Simulation summary

| Compound | Symmetry | Case | Functional | Volume [Å^3/atom] |
|---|---|---|---|---|
| Y2ZrC3 | P-3m1 | - | MACE-MPA-0 (machine-learned potential) | 15.3 |
| Zr8MnNi | C2/m | - | DFT-r2SCAN | 20.4 |
| LaNi2B2C | I4/mmm | - | optB86b-vdW | 11.6 |
| TlGaF6 | R-3 | - | DFT-r2SCAN | 13.3 |
| VCd3 | Pm-3m | - | DFT-r2SCAN | 19.7 |
| BaAuSn | P-6m2 | - | DFT (LDA) | 28.3 |
| Co2NiCu3Sn2 | Pm | +1% uniaxial strain along [001] | DFT-PBEsol | 13.0 |
| Rb2Al2Se3S | P1 | - | MACE-MPA-0 (machine-learned potential) | 32.1 |
| TaNb6Au | Amm2 | - | DFT-PBEsol | 17.4 |
| In5GaAs2Sb4 | Cm | +1% biaxial strain in the (010) plane | PET-OMat-S (machine-learned potential) | 33.5 |
| Sn2Ge2Si3 | R3m | - | DFT-r2SCAN | 24.8 |
| Hg4ZnSeTe4 | I-4m2 | biaxial ε∥ = +2%, (001) plane | SOGGA | 32.0 |